{"compound": "the reaction RuCp2* + O* → Ru(cyclo[CCHCHCHCH])(Cp)* + OH* on Ru(0001) precovered with 5.0 O per nm²", "system": "1.59 nm² cell", "method": "harmonic transition-state theory on r²SCAN+rVV10//rev-vdW-DF2", "remark": "the same calculation in rev-vdW-DF2 missed its lab check on clean surfaces' barriers; only an estimate, as no saddle converged; may be too fast, as any rise to the separated fragments isn't counted", "log10(kf/s⁻¹) at 200 °C, per site at unit coverages": 4.5, "log10(kf/s⁻¹) at 300 °C, per site at unit coverages": 5.9, "log10(kf/s⁻¹) at 400 °C, per site at unit coverages": 6.9}